TiN(111) + 1 ML O (next-layer N sites) + 1/3 ML H (on O), reaction O-H* + CoCp2 → O-Co(C5H5)* + CpH (CoCp2 = bis(cyclopentadienyl)cobalt), A = 0.93 nm², P = 10 Pa / transition-state theory on r2SCAN+rVV10 (remark: this method missed its lab check on sticking probabilities; from a constrained structure, not a true saddle; with estimated vibrations) / log10 of the net rate per site in s⁻¹, ignoring competing reactions (150 °C) 0.9 / log10 of the net rate per site in s⁻¹, ignoring competing reactions (250 °C) 0.7 / log10 of the net rate per site in s⁻¹, ignoring competing reactions (350 °C) 0.6 / log10 of the net rate per site in s⁻¹, ignoring competing reactions (450 °C) 0.5
amorphous SiO2 surface bearing 4.1 OH groups per nm², reaction [C2H3O2]* + TiCl4 → Cl* + [C2H3O2]TiCl3 at a full inhibitor layer of acetic acid (bound by AcOH + OH* → C2H3O2* + H2O; 3.4 per nm²), less one molecule per cell,, A = 1.45 nm², P = 10 Pa / transition-state theory on rev-vdW-DF2//r2SCAN+rVV10 (remark: not checked against measurements; an unconfirmed saddle; one patch of a glass that a learned potential made; the slab has a lower form; with estimated vibrations) / log10 of the net rate per site in s⁻¹, ignoring competing reactions (150 °C) -8.4 / log10 of the net rate per site in s⁻¹, ignoring competing reactions (250 °C) -6.8 / log10 of the net rate per site in s⁻¹, ignoring competing reactions (350 °C) -5.7
amorphous HfO2 surface bearing 6.7 OH groups per nm², reaction O-H* + HfCp(NMe2)3 → O-Hf(C5H5)(NMe2)2* + HNMe2 (HfCp(NMe2)3 = (cyclopentadienyl)tris(dimethylamido)hafnium) at a full inhibitor layer of (dimethylamino)trimethylsilane (bound by SiMe3(NMe2) + H* → SiC3H9* + C2H7N; 2.5 per nm²), A = 1.19 nm², P = 10 Pa / transition-state theory on r2SCAN+rVV10 (remark: not checked against measurements; a surface atom is drawn up, over an unknown barrier; an unconfirmed saddle; one patch of a glass that a learned potential made; other bonds change too; the separated products may be too high; with estimated vibrations) / log10 of the net rate per site in s⁻¹, ignoring competing reactions (150 °C) -21.8 / log10 of the net rate per site in s⁻¹, ignoring competing reactions (250 °C) -19.0 / log10 of the net rate per site in s⁻¹, ignoring competing reactions (350 °C) -17.1
model native oxide of Cu: Cu2O(100), bridging OH coverage 5.6 per nm², reaction HfCl4 → HfCl3* + Cl* at a full inhibitor layer of butylphosphonic acid (bound by BuPO3H2 + OH* → PC4H10O3* + H2O; 5.6 per nm²), A = 1.43 nm², P = 10 Pa / transition-state theory on r2SCAN+rVV10 (remark: not checked against measurements; a surface atom is drawn up, over an unknown barrier; from a constrained structure, not a true saddle; the final products' energy is unknown; with estimated vibrations) / log10 of the net rate per site in s⁻¹, ignoring competing reactions (150 °C) -67.3 / log10 of the net rate per site in s⁻¹, ignoring competing reactions (250 °C) -54.5 / log10 of the net rate per site in s⁻¹, ignoring competing reactions (350 °C) -45.8
amorphous Al2O3 surface bearing 7.2 OH groups per nm², reaction O-H* + MoOCl4 → O-MoOCl3* + HCl at a full inhibitor layer of bis(dimethylamino)dimethylsilane (bound by SiMe2(NMe2)2 + H* → SiC4H12N* + C2H7N; 1.8 per nm²), A = 1.11 nm², P = 10 Pa / transition-state theory on r2SCAN+rVV10 (remark: not checked against measurements; from a constrained structure, not a true saddle; one patch of a glass that a learned potential made; the products lie above the transition state; the slab has a lower form; with estimated vibrations) / log10 of the net rate per site in s⁻¹, ignoring competing reactions (250 °C) 4.1 / log10 of the net rate per site in s⁻¹, ignoring competing reactions (400 °C) 4.0 / log10 of the net rate per site in s⁻¹, ignoring competing reactions (550 °C) 3.7
clean (110) surface of tungsten, reaction HfCl4 → HfCl3* + Cl* at a full inhibitor layer of trimethoxy(propyl)silane (bound by Si(nPr)(OMe)3 → SiC5H13O2* + CH2O* + ½ H2; 2.0 per nm²), less one molecule per cell,, A = 1.48 nm², P = 10 Pa / transition-state theory on rev-vdW-DF2//r2SCAN+rVV10 (remark: not checked against measurements; the product can fall back, so it assumes a further step that takes 1 s; the reference layer relaxed to a lower form; with estimated vibrations) / log10 of the net rate per site in s⁻¹, ignoring competing reactions (150 °C) 3.8 / log10 of the net rate per site in s⁻¹, ignoring competing reactions (250 °C) 3.2 / log10 of the net rate per site in s⁻¹, ignoring competing reactions (350 °C) 2.8
bare Cu(111), reaction Hf(NEtMe)4 → Hf(NEtMe)3* + NEtMe* (Hf(NEtMe)4 = tetrakis(ethylmethylamido)hafnium) at a full inhibitor layer of pyridine (bound by pyridine → C5H4N* + ½ H2; 4.7 per nm²), less one molecule per cell,, 1.48 nm² cell, gas at 10 Pa / transition-state theory on optB88-vdW//r2SCAN+rVV10 (remark: not checked against measurements; from a constrained structure, not a true saddle; the final products' energy is unknown; with estimated vibrations) / log10 of the net rate per site in s⁻¹, ignoring competing reactions (150 °C) -27.5 / log10 of the net rate per site in s⁻¹, ignoring competing reactions (250 °C) -23.4 / log10 of the net rate per site in s⁻¹, ignoring competing reactions (350 °C) -20.5
clean (0001) surface of ruthenium, reaction MeSH → CH3S* + H* (MeSH = methanethiol), A = 1.01 nm², P = 10 Pa / transition-state theory on optB88-vdW//r2SCAN+rVV10 (remark: r2SCAN+rVV10 missed its lab check on sticking probabilities; with estimated vibrations) / log10 of the net rate per site in s⁻¹, ignoring competing reactions (150 °C) 4.6 / log10 of the net rate per site in s⁻¹, ignoring competing reactions (250 °C) 4.5 / log10 of the net rate per site in s⁻¹, ignoring competing reactions (350 °C) 4.5 / log10 of the net rate per site in s⁻¹, ignoring competing reactions (450 °C) 4.5